Crystal & Space group & System & Functional & Result \\
\hline
BC8 Si & - & applied [001]–[110] shear of +3.6% & MACE-MPA-0 (machine-learned potential) & strain energy E_s 3.911 meV atom⁻¹; shearing stress (τ) 1.867 GPa \\
NiTiGe & Pnma, no. 62 & +1.5% biaxial strain in (001), no Poisson relaxation & r2SCAN meta-GGA & strain energy E_s 7.058 meV atom⁻¹; half-trace of the in-plane stress tensor (compression negative) 5.307 GPa \\
LaLuO3 & Pnma & -2% uniaxial strain along [100] & PET-OMat-S (machine-learned potential) & strain energy E_s 3.519 meV atom⁻¹; applied uniaxial stress (σ > 0 for tension) -3.806 GPa \\
GaNbO4 & C2/m & +4.5% biaxial strain in the (010) plane & r2SCAN+rVV10 & strain energy E_s 41.65 meV atom⁻¹; half-trace of the in-plane stress tensor (compression negative) 10.45 GPa \\